Calculated properties

trigonal ScGaS<sub>3</sub> (P3m1), at 1.5 GPa by PW91 -> calculated smallest direct gap 1.367 eV
monoclinic Zr<sub>2</sub>As<sub>3</sub>NS<sub>12</sub> (Pm) by DFT-r2SCAN -> calculated smallest direct gap 1.354 eV
cubic sodium thioantimonate (Na<sub>3</sub>SbS<sub>4</sub>) (I-43m), +1% uniaxial strain along [111] by GW (G₀W₀@PBE) -> calculated smallest direct gap 3.396 eV
rhombohedral HgZnSSe (R3m) by HSE06@PBE -> calculated smallest direct gap 1.049 eV
ScInNb2O8 (P2), +4.5% shear strain between [001] and [010] by DFT-PBE -> calculated smallest direct gap 3.345 eV
trigonal GeBi<sub>2</sub>Sb<sub>2</sub>Te<sub>7</sub> (P3m1), +0.5% biaxial strain in the (0001) plane by HSE06@PBE (remark: doubtful: the step to a band edge, which was taken from another method's bands, may not hold here) -> calculated smallest direct gap 0.424 eV
Mg4SnSiO8 (F-43m), -1.5% biaxial strain in the (001) plane by DFT-PBE -> calculated smallest direct gap 3.115 eV
cubic CaTiO3 (Pm-3m) by GW (G₀W₀@LDA) -> calculated smallest direct gap 3.958 eV [measured: CaTiO3 (orthorhombic perovskite, Pnma): smallest direct gap 3.5 eV (Gamma-Gamma, approximate)]
ilmenite-type zinc metagermanate (R-3), at 4.5 GPa by DFT-PBEsol -> calculated smallest direct gap 2.652 eV
trigonal ordered ZnS<sub>0.5</sub>Se<sub>0.5</sub> (P3m1) by HSE06@PBE -> calculated smallest direct gap 2.302 eV
orthorhombic Sr<sub>2</sub>SnS<sub>4</sub> (Ama2), -2% uniaxial strain along [100] by GLLB-SC -> calculated smallest direct gap 4.524 eV
MgCd2SeTe2 (P3m1) by revPBE+D3 -> calculated smallest direct gap 0.732 eV
trigonal ordered MgS<sub>0.5</sub>Te<sub>0.5</sub> (P3m1) by GW (G₀W₀@LDA) -> calculated smallest direct gap 2.602 eV
monoclinic GeSiN<sub>2</sub>O (P2<sub>1</sub>), -3% biaxial strain in the (100) plane by GLLB-SC -> calculated smallest direct gap 6.234 eV
B4 magnesium oxide, +3.6% shear strain between [1-100] and [0001] by GW (G₀W₀@PBE) -> calculated smallest direct gap 5.476 eV [measured: unstrained MgO (Fm-3m): band gap 7.7 eV (direct, optical)]
2H-germanium by DFT-r2SCAN (remark: doubtful: the gap is so narrow that the bands may be crossed or inverted) -> calculated smallest direct gap 0.074 eV
monoclinic NaBiO<sub>2</sub> (C2/c), -0.75% uniaxial strain along [001] by HSE06@PBE -> calculated smallest direct gap 1.999 eV
tetragonal CsRbPb<sub>2</sub>I<sub>6</sub> (P4/mmm) by DFT-PBEsol -> calculated smallest direct gap 1.155 eV
In6AlSb7 (R3), -3.6% biaxial strain in the (0001) plane, other dimensions held by PW91 (remark: doubtful: the gap is so narrow that the bands may be crossed or inverted) -> calculated smallest direct gap 0.020 eV
cubic K<sub>2</sub>AgLuCl<sub>6</sub> (Fm-3m), at 1 GPa by PBE+D3 -> calculated smallest direct gap 3.982 eV
tetragonal tungsten trioxide (P4/ncc) by HSE06@PBE -> calculated smallest direct gap 2.636 eV [measured: WO3 (P21/c): smallest direct gap 3.5 eV (direct optical gap, photoelectrochemical)]
orthorhombic CdZnGe<sub>4</sub>O<sub>10</sub> (Amm2), -2.4% biaxial strain in the (001) plane by DFT-HSE06 -> calculated smallest direct gap 3.236 eV
GeSi7 (R3m) by GFN1-xTB (tight binding) -> calculated smallest direct gap 1.103 eV
InAlP2 (P-4m2), -0.5% uniaxial strain along [110] by GW (G₀W₀@PBE) -> calculated smallest direct gap 2.283 eV [measured: Al0.5In0.5P (alloy, F-43m): smallest direct gap 2.61 eV (film, 6e+17 carriers per cm³, p-type cladding layer in laser structure, photoreflectance)]